DFT results

Compound & Space group & Functional & Remark & Result & measured \\
\hline
HgMo$_{6}$S$_{2}$Se$_{6}$ & R-3 & r2SCAN & - & largest atomic moment 0.16 μB; magnetisation 0.07 T; size of the spin polarisation at Fermi level 6 %; lead of parallel spins over the best other order 4.7 meV per magnetic atom & - \\
CoCs$_{2}$O$_{4}$Si & Cmc2$_{1}$ & r2SCAN+U & - & largest atomic moment 2.47 μB; magnetisation 0.00 T; lead of parallel spins over the best other order -2 meV per magnetic atom & - \\
K3NiF6 & C2/m & r2SCAN+U & - & largest atomic moment 0.91 μB; magnetisation 0.00 T; lead of parallel spins over the best other order -80 meV per magnetic atom & - \\
Ag3Ti2F14 & C2/m & r2SCAN+U & the magnetic order is undecided & largest atomic moment 0.47 μB; magnetisation 0.03 T & - \\
Mg2Ti3NbSn2 & Pmm2 & r2SCAN & - & largest atomic moment 0.28 μB; magnetisation 0.04 T; size of the spin polarisation at Fermi level 5 %; lead of parallel spins over the best other order 4 meV per magnetic atom & - \\
Au$_{4}$EuSi$_{2}$ & Cmmm & r2SCAN & - & largest atomic moment 6.75 μB; magnetisation 0.00 T; size of the spin polarisation at Fermi level 0.0 %; lead of parallel spins over the best other order -6 meV per magnetic atom & - \\
Fe$_{2}$Ge$_{2}$Th & I4/mmm & r2SCAN & - & largest atomic moment 2.61 μB; magnetisation 0.00 T; size of the spin polarisation at Fermi level 0.0 %; lead of parallel spins over the best other order -11 meV per magnetic atom & - \\
CoI$_{6}$Th & P-31c & r2SCAN+U & the magnetic order is undecided & largest atomic moment 2.66 μB; magnetisation 0.00 T; lead of parallel spins over the best other order 0.0 meV per magnetic atom & - \\
Mn2C & I41/amd & r2SCAN & - & largest atomic moment 3.04 μB; magnetisation 0.00 T; size of the spin polarisation at Fermi level 0.0 %; lead of parallel spins over the best other order -17 meV per magnetic atom & - \\
FeIrO$_{6}$Y & P312 & r2SCAN+U & - & largest atomic moment 3.96 μB; magnetisation 0.00 T; lead of parallel spins over the best other order -15 meV per magnetic atom & - \\
K2NaTiF6 & Fm-3m & PBE & - & largest atomic moment 0.69 μB; magnetisation 0.08 T; lead of parallel spins over the best other order 0.0 meV per magnetic atom & - \\
Cu3O4 & P21/c & r2SCAN+rVV10 & - & largest atomic moment 0.22 μB; magnetisation 0.13 T; size of the spin polarisation at Fermi level 56 %; lead of parallel spins over the best other order 10 meV per magnetic atom & - \\
Ba$_{2}$Bi$_{2}$CaMn$_{2}$O$_{2}$ & I4/mmm & r2SCAN & - & largest atomic moment 4.28 μB; magnetisation 0.00 T; lead of parallel spins over the best other order -291 meV per magnetic atom & - \\
F$_{3}$HgMo & Pm-3m & r2SCAN+U & - & largest atomic moment 1.84 μB; magnetisation 0.00 T; lead of parallel spins over the best other order -64 meV per magnetic atom & - \\
FeLi$_{2}$NiO$_{4}$ & P2$_{1}$ & r2SCAN & - & largest atomic moment 3.49 μB; magnetisation 0.00 T; lead of parallel spins over the best other order -284 meV per magnetic atom & - \\
Ca$_{3}$In & P6$_{3}$/mmc & r2SCAN & - & largest atomic moment 0.09 μB; magnetisation 0.07 T; size of the spin polarisation at Fermi level 23 %; lead of parallel spins over the best other order 15 meV per magnetic atom & - \\
F$_{4}$KPd$_{4}$ & Cmmm & r2SCAN & the magnetic order is undecided & largest atomic moment 0.88 μB; magnetisation 0.33 T; size of the spin polarisation at Fermi level 91 %; lead of parallel spins over the best other order 0.0 meV per magnetic atom & - \\
Al$_{2}$PtTi & Cmcm & r2SCAN & - & largest atomic moment 0.55 μB; magnetisation 0.00 T; size of the spin polarisation at Fermi level 0.0 %; lead of parallel spins over the best other order -10 meV per magnetic atom & - \\
Li2Eu2Be3F12 & P213 & r2SCAN & the magnetic order is undecided & largest atomic moment 6.82 μB; magnetisation 0.76 T & - \\
FeLiO$_{2}$ & Pna2$_{1}$ & PBE & - & largest atomic moment 3.25 μB; magnetisation 0.00 T; lead of parallel spins over the best other order -568 meV per magnetic atom & FeLiO2 (tetragonal, I41/amd): ordered moment = 4.5 μB (for Fe, 77 K) \\
CoF$_{6}$Tl & P-1 & r2SCAN+U & - & largest atomic moment 3.13 μB; magnetisation 0.00 T; lead of parallel spins over the best other order -6 meV per magnetic atom & - \\
Hf5CoIn3 & I4mm & r2SCAN & - & largest atomic moment 1.38 μB; lead of parallel spins over the best other order 0.0 meV per magnetic atom & - \\
F$_{3}$Mn & P2$_{1}$/c & r2SCAN+U & - & largest atomic moment 3.31 μB; magnetisation 0.92 T; lead of parallel spins over the best other order 3 meV per magnetic atom & F3Mn (monoclinic, C2/c): ordered moment = 4 μB (for Mn, neutron diffraction) \\
Cl$_{3}$CuNi & R-3c & r2SCAN & - & largest atomic moment 1.51 μB; magnetisation 0.00 T; lead of parallel spins over the best other order -77 meV per magnetic atom & - \\
Co$_{15}$Y$_{2}$Zn$_{2}$ & R-3m & r2SCAN & - & largest atomic moment 1.90 μB; magnetisation 1.19 T; size of the spin polarisation at Fermi level 58 % & - \\
Al$_{2}$CoNiO$_{6}$ & R3 & r2SCAN+U & - & largest atomic moment 1.62 μB; magnetisation 0.00 T; lead of parallel spins over the best other order -16 meV per magnetic atom & - \\
Ni$_{3}$O$_{12}$Sb$_{2}$Sr$_{2}$ & P312 & r2SCAN & the magnetic order is undecided & largest atomic moment 1.63 μB; magnetisation 0.00 T; lead of parallel spins over the best other order -2 meV per magnetic atom & - \\
Ce$_{3}$Te & Pm-3m & PBE & - & largest atomic moment 0.77 μB; magnetisation 0.29 T; size of the spin polarisation at Fermi level 24 %; lead of parallel spins over the best other order 19 meV per magnetic atom & - \\
Cl$_{4}$MnN$_{2}$O$_{2}$ & C2/m & r2SCAN+rVV10 & - & largest atomic moment 4.31 μB; magnetisation 0.34 T; lead of parallel spins over the best other order 0.0 meV per magnetic atom & - \\
NiFeO2F & Pnma & r2SCAN+rVV10 & - & largest atomic moment 3.81 μB; magnetisation 0.67 T; lead of parallel spins over the best other order -122 meV per magnetic atom & - \\
BrCuLaO$_{2}$ & Cmcm & r2SCAN+rVV10 & - & largest atomic moment 0.64 μB; magnetisation 0.00 T; lead of parallel spins over the best other order -5 meV per magnetic atom & - \\
CsTl2CrTe3 & P1 & r2SCAN & the magnetic order is undecided & largest atomic moment 3.26 μB; magnetisation 0.14 T; lead of parallel spins over the best other order 1 meV per magnetic atom & - \\